Simulation summary

With r2SCAN+rVV10, we obtain for the Ge(110) surface with each top-layer Ge bonded to one H, after 1.5 O/nm² are adsorbed (1.36 nm² surface cell) (remark: from a provisional projection) an average back-bond ICOHP to Ge before surface modification (bonds that stay intact, surface Ge that receives 1 added O) of -5.32 eV and a back-bond strength as mean ICOHP after modification, intact Ge–Ge bonds of surface Ge bonded to 1 added O of -5.33 eV.